formula, functional, remark, "Ead at the lower side of the step edge (isolated-atom reference, negative = stable) [eV]"
lone aluminum adatom at a B step on Al(111) whose edge has cobalt in every second site, RPBE, "the same calculation in r2SCAN+rVV10 missed its lab check on metal adatoms; the adatom is metastable, as it's lower once it enters or rearranges the surface; the adatom is partly embedded, or the surface buckles under it; the clean slab's structure differs between functionals; the added element's arrangement is assumed", -3.306
isolated Ni adatom at the A step of stepped Pd(111) (square microfacet), DFT-PBEsol, the same calculation in r2SCAN+rVV10 missed its lab check on metal adatoms, -4.888
a single Sn adatom at a close-packed step of Rh(100), RPBE, the same calculation in r2SCAN+rVV10 missed its lab check on metal adatoms, -4.922
single Al adatom at a close-packed step of fcc Co(100), r2SCAN+rVV10, this method missed its lab check on metal adatoms, -4.684
a single Hf adatom at a B step (with a triangular microfacet) of Ti(0001), RPBE, "the same calculation in r2SCAN+rVV10 missed its lab check on metal adatoms; the adatom is metastable, as it's lower once it enters or rearranges the surface", -5.627
a single Al adatom at a B step (with a triangular microfacet) of Mg(0001), RPBE, "the same calculation in r2SCAN+rVV10 missed its lab check on metal adatoms; the adatom is metastable, as it's lower once it enters or rearranges the surface", -2.715
isolated W adatom at the A step of stepped Re(0001) (square microfacet), r2SCAN+rVV10, this method missed its lab check on metal adatoms, -7.885
lone Sb adatom at a step of Ag(100) whose edge runs along a close-packed row, r2SCAN+rVV10, not checked against measurements, -3.488
lone Cu adatom at a step of Pt(100) whose edge runs along a close-packed row, RPBE, the same calculation in r2SCAN+rVV10 missed its lab check on metal adatoms, -3.319
isolated Zn adatom at the A step of stepped Ni(111) (square microfacet), RPBE, the same calculation in r2SCAN+rVV10 missed its lab check on metal adatoms, -1.641
isolated Zr adatom at the A step of stepped Cu(111) (square microfacet), RPBE, "the same calculation in r2SCAN+rVV10 missed its lab check on metal adatoms; the adatom is metastable, as it's lower once it enters or rearranges the surface", -4.673
lone Mg adatom at a step of Ir(100) whose edge runs along a close-packed row, RPBE, the same calculation in r2SCAN+rVV10 missed its lab check on metal adatoms, -3.261